| Compound | Space group | Functional | Bulk modulus [GPa] |
|---|---|---|---|
| ordered Ba$_2$Ge$_{0.5}$Si$_{0.5}$ | P4/mmm | r2SCAN meta-GGA | 22 |
| LiGe$_{10}$MoTe$_8$Se$_4$ | P3m1 | r²SCAN+rVV10 | 40 |
| CaPdAs | Pnma | r²SCAN+rVV10 | 90 |
| ordered Ba$_{0.5}$Ca$_{0.5}$Sn | Pmn2$_1$ | r2SCAN meta-GGA | 35 |
| Ti$_3$TaW$_2$C$_6$ | P6$_3$mc | r2SCAN meta-GGA | 318 |
| Cs$_2$MgSnSe$_2$S$_2$ | P2$_1$2$_1$2 | GGA-PBEsol | 22 |
| Mn$_4$Co$_4$Rh$_4$SnSb$_3$ | P$\bar{4}$3m | r2SCAN meta-GGA | 174 |
| ordered CoGe$_{0.25}$Si$_{1.75}$ | P$\bar{4}$3m | r2SCAN meta-GGA | 192 |
| Li$_3$Ni$_6$Cu$_3$Si$_4$ | F$\bar{4}$3m | r2SCAN meta-GGA | 164 |
| LaY$_{10}$AcN$_{12}$ | P4mm | r2SCAN meta-GGA | 124 |
| Er$_3$Ru$_2$GaGe$_2$ | Cmcm | r2SCAN meta-GGA | 107 |
| TlNd$_4$Te$_3$ | I4/mmm | r²SCAN+rVV10 | 61 |